DFT results

At the B2GP-PLYP-D3(BJ)//ωB97X-D3(BJ) level, the gas-phase reaction e + Ni(PF3)2 → PF3⁺ + Ni(PF3) + 2e (remark: not checked against measurements) shows a thermodynamic threshold energy at 0 K of 13.08 eV.
At the r2SCAN-D4//ωB97X-D3(BJ) level, the gas-phase dissociative ionization e⁻ + WF5(OEt) → WF4(OEt) + F⁺ + 2 e⁻ (remark: not checked against measurements) shows a thermodynamic threshold energy at 0 K of 22.85 eV.
At the PBE0-D3(BJ)//ωB97X-D3(BJ) level, the gas-phase dissociative ionization e⁻ + AsH2(NEt2) → AsH2 + NEt2⁺ (rearranged) + 2 e⁻ (remark: not checked against measurements) shows a thermodynamic threshold energy at 0 K of 7.28 eV.
According to r2SCAN-D4//ωB97X-D3(BJ), gas-phase negative ion formation via e⁻ + POCl2 → PCl2⁻ + O (remark: not checked against measurements) has a thermodynamic threshold energy at 0 K of 3.60 eV.
At the B2GP-PLYP-D3(BJ)//ωB97X-D3(BJ) level, the gas-phase dissociative ionization e⁻ + Zr(GeH3)Cl3 → Zr(GeH3)Cl2 + Cl⁺ + 2 e⁻ (remark: not checked against measurements) shows a thermodynamic threshold energy at 0 K of 18.05 eV.
According to CCSD(T)//ωB97X-D3(BJ), ion-pair production in the gas phase (e + BFCl → BCl⁺ + F⁻ + e) (remark: not checked against measurements) has a thermodynamic threshold energy at 0 K of 11.90 eV.
At the B2GP-PLYP-D3(BJ)//ωB97X-D3(BJ) level, the gas-phase electron-impact dissociative ionization RhFCl2 + e⁻ → F⁺ + RhCl2 + 2e⁻ (remark: not checked against measurements) shows a thermodynamic threshold energy at 0 K of 20.28 eV.
According to B2GP-PLYP-D3(BJ)//ωB97X-D3(BJ), the gas-phase dissociative electron attachment e⁻ + SiMe3(dmp) → SiMe3 + dmp⁻ (dmp: 3-dimethylaminopropyl) (remark: not checked against measurements) has a thermodynamic threshold energy at 0 K of 3.81 eV.
According to B2GP-PLYP-D3(BJ)//ωB97X-D3(BJ), the gas-phase dissociative ionization e⁻ + 1,4-C6H4F2 → C6H3F2 (SMILES Fc1[c]cc(F)cc1) + H⁺ + 2 e⁻ (parent molecule: 1,4-difluorobenzene) (remark: this method's mean absolute error is over its lab check's limit) has a thermodynamic threshold energy at 0 K of 18.49 eV.
According to PBE0-D3(BJ)//ωB97X-D3(BJ), the gas-phase dissociative electron attachment e⁻ + RhCl(CO)3 → RhCl(CO)2⁻ + CO (remark: not checked against measurements) has a thermodynamic threshold energy at 0 K of -0.86 eV.
At the r2SCAN-D4//ωB97X-D3(BJ) level, the gas-phase dissociative ionization e⁻ + FeCpH(CO) → FeCp(CO)⁺ + H + 2 e⁻ (remark: not checked against measurements; a ground state's spin is unsure) shows a thermodynamic threshold energy at 0 K of 9.80 eV.
At the ωB97M-V//ωB97X-D3(BJ) level, the gas-phase dissociative electron attachment e⁻ + GaMe(hfac) → Ga(hfac) + CH3⁻ (hfac: hexafluoroacetylacetonato) (remark: not checked against measurements) shows a thermodynamic threshold energy at 0 K of 1.28 eV.
At the PBE0-D3(BJ)//ωB97X-D3(BJ) level, the gas-phase ion-pair formation e⁻ + SnCl2(OiPr) → SnCl(OiPr)⁺ + Cl⁻ + e⁻ (remark: not checked against measurements) shows a thermodynamic threshold energy at 0 K of 7.29 eV.
At the r2SCAN-D4//ωB97X-D3(BJ) level, gas-phase Mo(CO)⁺ production via e⁻ + Mo(CO)(N2) → Mo(CO)⁺ + N2 + 2e⁻ (remark: not checked against measurements; a ground state's spin is unsure) shows a thermodynamic threshold energy at 0 K of 7.66 eV.
At the PBE0-D3(BJ)//ωB97X-D3(BJ) level, the gas-phase dissociative electron attachment e⁻ + TiCpBr → TiCp⁻ + Br (remark: not checked against measurements; a ground state's spin is unsure) shows a thermodynamic threshold energy at 0 K of 4.51 eV.
According to PBE0-D3(BJ)//ωB97X-D3(BJ), the gas-phase dissociative electron attachment e⁻ + MgCp(NCO) → MgCp⁻ + NCO (remark: not checked against measurements) has a thermodynamic threshold energy at 0 K of 3.82 eV.
According to ωB97M-V//ωB97X-D3(BJ), ion-pair production in the gas phase (e + MgF(OH) → Mg(OH)⁺ + F⁻ + e) (remark: not checked against measurements) has a thermodynamic threshold energy at 0 K of 10.06 eV.
According to r2SCAN-D4//ωB97X-D3(BJ), the gas-phase ion-pair formation e⁻ + AlMe(CF3) → Al(CF3)⁺ + CH3⁻ + e⁻ (remark: not checked against measurements) has a thermodynamic threshold energy at 0 K of 10.53 eV.
At the ωB97M-V//ωB97X-D3(BJ) level, ion-pair production in the gas phase (e + WO2Br → WOBr⁺ + O⁻ + e) (remark: not checked against measurements) shows a thermodynamic threshold energy at 0 K of 13.93 eV.
According to ωB97M-V//ωB97X-D3(BJ), the gas-phase electron-impact dissociative ionization CoF3 + e⁻ → F⁺ + CoF2 + 2e⁻ (remark: not checked against measurements) has a thermodynamic threshold energy at 0 K of 20.33 eV.
According to ωB97M-V//ωB97X-D3(BJ), the gas-phase dissociative electron attachment e⁻ + SnFCl3 → SnCl3⁻ + F (remark: not checked against measurements) has a thermodynamic threshold energy at 0 K of 0.51 eV.
According to B2GP-PLYP-D3(BJ)//ωB97X-D3(BJ), the gas-phase electron-impact dissociative ionization SiCl2(NH2) + e⁻ → Cl⁺ + SiCl(NH2) + 2e⁻ (remark: not checked against measurements) has a thermodynamic threshold energy at 0 K of 15.58 eV.
At the PBE0-D3(BJ)//ωB97X-D3(BJ) level, the gas-phase reaction e + GaH(NH2)2 → NH2⁺ + GaH(NH2) + 2e (remark: not checked against measurements) shows a thermodynamic threshold energy at 0 K of 14.84 eV.
At the r2SCAN-D4//ωB97X-D3(BJ) level, the gas-phase dissociative ionization e⁻ + AlMe(Me-amd) → Al(Me-amd) + CH3⁺ + 2 e⁻ (Me-amd: N,N'-dimethylacetamidinato) (remark: not checked against measurements) shows a thermodynamic threshold energy at 0 K of 12.31 eV.